r²SCAN+rVV10//rev-vdW-DF2 predicts that AlH(CH3)2 adsorbed on RhAl(110) exposing both Al and Rh atoms (remark: the same calculation in rev-vdW-DF2 missed its lab check on binding energies; a bond is so stretched that an adsorbate may be little more than its pieces) has a free energy of adsorption with harmonic vibrational contributions at 200 °C and 10 Pa of -1.45 eV, a free energy of adsorption with harmonic vibrational contributions at 300 °C and 10 Pa of -1.19 eV and a free energy of adsorption with harmonic vibrational contributions at 400 °C and 10 Pa of -0.94 eV.
r²SCAN+rVV10//rev-vdW-DF2 gives Si(CH3)3(OC(CF3)(CHC(CF3)(O))) adsorbed on Cu(111) (remark: the same calculation in rev-vdW-DF2 missed its lab check on binding energies) a free energy of adsorption with harmonic vibrational contributions at 200 °C and 10 Pa of -0.04 eV, a free energy of adsorption with harmonic vibrational contributions at 300 °C and 10 Pa of 0.28 eV and a free energy of adsorption with harmonic vibrational contributions at 400 °C and 10 Pa of 0.60 eV.
RPBE//rev-vdW-DF2 predicts that BH2N(CH3)2 adsorbed on Mo(321) (remark: the same calculation in rev-vdW-DF2 missed its lab check on binding energies) has a free energy of adsorption with harmonic vibrational contributions at 200 °C and 10 Pa of -0.02 eV, a free energy of adsorption with harmonic vibrational contributions at 300 °C and 10 Pa of 0.26 eV and a free energy of adsorption with harmonic vibrational contributions at 400 °C and 10 Pa of 0.53 eV.
optB88-vdW//rev-vdW-DF2 predicts that AlH(CH3)2* on γ-TiAl(110) with Al termination (remark: the same calculation in rev-vdW-DF2 missed its lab check on binding energies) has a free energy of adsorption with harmonic vibrational contributions at 200 °C and 10 Pa of -0.14 eV, a free energy of adsorption with harmonic vibrational contributions at 300 °C and 10 Pa of 0.13 eV and a free energy of adsorption with harmonic vibrational contributions at 400 °C and 10 Pa of 0.40 eV.
rev-vdW-DF2 gives SiH3CH3 adsorbed on Si-terminated HfSi(210) (axes b < c < a) (remark: this method missed its lab check on binding energies) a free energy of adsorption with harmonic vibrational contributions at 200 °C and 10 Pa of -0.04 eV, a free energy of adsorption with harmonic vibrational contributions at 300 °C and 10 Pa of 0.22 eV and a free energy of adsorption with harmonic vibrational contributions at 400 °C and 10 Pa of 0.46 eV.
optB88-vdW//rev-vdW-DF2 gives CH3NH2 adsorbed on CoSi2(110) exposing both Co and Si atoms (remark: the same calculation in rev-vdW-DF2 missed its lab check on binding energies) a free energy of adsorption with harmonic vibrational contributions at 200 °C and 10 Pa of 0.04 eV, a free energy of adsorption with harmonic vibrational contributions at 300 °C and 10 Pa of 0.29 eV and a free energy of adsorption with harmonic vibrational contributions at 400 °C and 10 Pa of 0.53 eV.
r²SCAN+rVV10//rev-vdW-DF2 gives surface-bound Ta(CH3O)5 on silicon-terminated TaSi2(10-12) (remark: the same calculation in rev-vdW-DF2 missed its lab check on binding energies) a free energy of adsorption with harmonic vibrational contributions at 200 °C and 10 Pa of -0.29 eV, a free energy of adsorption with harmonic vibrational contributions at 300 °C and 10 Pa of 0.07 eV and a free energy of adsorption with harmonic vibrational contributions at 400 °C and 10 Pa of 0.42 eV.
rev-vdW-DF2 gives surface-bound Al(CH3)I2 on aluminum-terminated Al3Ti(110) (remark: this method missed its lab check on binding energies; some starts fell apart, so it may be short-lived) a free energy of adsorption with harmonic vibrational contributions at 200 °C and 10 Pa of -0.65 eV, a free energy of adsorption with harmonic vibrational contributions at 300 °C and 10 Pa of -0.38 eV and a free energy of adsorption with harmonic vibrational contributions at 400 °C and 10 Pa of -0.11 eV.